Simulation summary

r2SCAN+D4+SOC predicts that Sr2BeP2 (Cmc21) has a computed occupied-unoccupied gap of 0.000 eV. GGA-PBEsol gives the Mg-La-Ag-In compound MgLaAgIn (F4̄3m) a bulk modulus B of 60 GPa. BEEF-vdW gives CaLaGaSi (Amm2) a density of states within about 0.4 eV of the Fermi energy of 0.557 states/eV per atom. rigid-ion Morse (force field) gives the barium titanium tin oxide Ba₂TiSnO₆ (Fm3̄m) a G_H of 88.36 GPa, a VRH Young's modulus of 223.6 GPa, a Poisson's ratio (Voigt–Reuss–Hill average) of 0.265, a v_L (polycrystal) of 6.443 km s⁻¹, a polycrystalline transverse sound velocity of 3.643 km s⁻¹ and an elastic Debye temperature θ_D of 507.9 K. BLYP+D3 predicts that a neutral Ag interstitial in AgAlO2 (I-42d) (32-atom cell, from the pure elements) (remark: doubtful: it includes the strain energy of another functional's geometry) has a defect formation energy of 3.79 eV. r²SCAN gives a neutral Sc-on-Zn antisite in Sc2NiZn3 (R-3m) (24-atom cell, from the pure elements) a defect formation energy of 0.92 eV. GGA-PBEsol gives a (001)-oriented surface of palladium germanide Pd₂Ge₃ (Pnma) (12.6 Å thick film) a density of states within about 0.2 eV of the Fermi energy of 0.338 states/eV per atom. GGA-PBEsol predicts that the barium tantalum oxide BaTa₂O₆ (C2/m) has an atomic volume of 15.5 Å³/atom. PET-MAD-S 1.6 (machine-learned potential) predicts that the yttrium rhodium silicide Y₂RhSi₃ (P6₃/mmc) has a formation energy of -1.01 eV atom⁻¹. r2SCAN+D3(BJ)+SOC gives La_Y in Ba1 F1 Se2 Y1 (P4/mmm) (substitution level 1/8) a computed largest energy gap near the Fermi level of 2.007 eV and a computed occupied-unoccupied gap of 2.007 eV. MS-B86bl predicts that the Ti-Ta-Pd compound Ti₉Ta₂Pd₁₆ (Fmm2) (dopants far apart) has a density of states within about 0.4 eV of the Fermi energy of 0.763 states/eV per atom. HSE06 gives V_Ga× (next to 1 Hf and 8 Ti) in Hf-Ti-Ga compound HfTi₃Ga₂ (Pmc2₁) (24-atom simulation cell) a density of states within about 0.4 eV of the Fermi energy of 0.723 states/eV per atom.